Calculated properties

r2SCAN+rVV10 with HSE06 band edges predicts that the LaPb3(110)/SrTiO3(110) contact (remark: this method failed a lab check: a barrier's change between two metals on one substrate) has a Φ_Bn of 0.05 eV and a Φ_Bp of 3.29 eV. r2SCAN+rVV10 with HSE06 band edges predicts that MgWO4(−111) (wolframite structure) covered by Au(001) has a Φ_Bn of 0.93 eV.